Simulation summary

Formula  Space group  Case  Method  Result
SrTi4O9  P4/n  -  r2SCAN  lattice thermal conductivity in its best direction at 300 K by the Boltzmann equation in r2SCAN 7.91 W/(m K)
bismuth diselenide  No. 12  -  HSE06  theoretical least direct gap 1.32 eV
Sr3B2N4  No. 221  -  phonons at Γ and the response to a field (r²SCAN+rVV10)  static permittivity, as AMSET was given it 13.7; polar phonon's effective energy 43 meV
magnesium hydroxide fluoride  No. 62  -  Boltzmann equation in r²SCAN+rVV10  share of the lattice thermal conductivity that is tunnelling between modes at 300 K by the Boltzmann equation in r2SCAN 6.23 %; ratio of the best direction's lattice thermal conductivity to the worst's at 300 K by the Boltzmann equation in r2SCAN 2.14; lattice thermal conductivity in its worst direction at 300 K by the Boltzmann equation in r2SCAN 7.26 W/(m K); mean width of the phonons, as a share of their frequency, at 300 K by the Boltzmann equation in r2SCAN 5.92 %; mean lattice thermal conductivity at 300 K by the Boltzmann equation in r2SCAN 10.66 W/(m K)
BiInTe  No. 164  -  r²SCAN+rVV10  density 6.86 g/cm³; energy above competing phases 37 meV/atom; cohesive energy 2.83 eV/atom; states at Fermi level 0.04 per eV per atom
MgSnP2  I-42d  -  AMSET without the carriers' screening of phonons (r²SCAN's bands fitted to HSE06's, with spin-orbit coupling)  mobility of holes at 300 K by AMSET 111 cm²/(V s); peak power factor with holes at 300 K by AMSET 14.1 μW/(cm K²); Seebeck coefficient with 10¹⁹ holes per cm³ at 300 K by AMSET 280 μV/K; peak figure of merit with holes at 300 K for an assumed lattice 0.25; mobility of holes at 300 K by AMSET along the second-best axis 94 cm²/(V s); rate at which polar phonons scatter holes in the pure crystal at 300 K 23.4 per ps
LaGaTe2  No. 63  -  r²SCAN+rVV10  shear modulus 23 GPa; Young's modulus 60 GPa
beta1-NiZn  -  -  r2SCAN  density 8.90 g/cm³; energy above competing phases -50 meV/atom; cohesive energy 3.29 eV/atom; states at Fermi level 0.27 per eV per atom
zircon-type NbBO4  -  -  G0W0@r²SCAN, with spin-orbit coupling where it matters, at 300 K  density-of-states mass of the electrons by G0W0 9.76 mₑ
Bi5Ru2O12  No. 12  -  r²SCAN with the gap of HSE06, with independent particles  film's extinction coefficient k at 248 nm 0.92; film's refractive index n at 248 nm 2.78
SrCu2GeSe4  Ama2  -  Boltzmann equation in r²SCAN+rVV10  share of the lattice thermal conductivity that is tunnelling between modes in r2SCAN with dispersion forces at 300 K 13.37 %; ratio of the best direction's lattice thermal conductivity to the worst's at 300 K by the Boltzmann equation in r2SCAN 1.53; lattice thermal conductivity in its worst direction at 300 K by the Boltzmann equation in r2SCAN 1.12 W/(m K); mean width of the phonons, as a share of their frequency, in r2SCAN with dispersion forces at 300 K 4.2 %; mean lattice thermal conductivity at 300 K by the Boltzmann equation in r2SCAN 1.48 W/(m K)
Zr2Zn  No. 139  -  r2SCAN  width of the hyperbolic range of photon energy 0.00 eV; chroma C* 1; lightness L* 79; redness a* 1; yellowness b* 0.0; least plasma energy over polarisations 3.63 eV
Th4BS3  Cmmm  -  r2SCAN  formation energy -1.66 eV/atom
barium metavanadate  No. 21  -  LDA  electronic permittivity 4.02; lowest optical vibration at Γ -31 cm⁻¹; highest vibration at Γ, with the longitudinal shift 1046 cm⁻¹
orthorhombic HoRhO3  -  -  r2SCAN  density 9.30 g/cm³; energy above competing phases -48 meV/atom
AgZn2GaSe4  No. 121  gap: HSE06, wavelength: 589, thickness: 500  r²SCAN with independent particles and HSE06's gap, where absorption reaches 1 per μm  photon energy at which absorption reaches 1 per μm 1.90 eV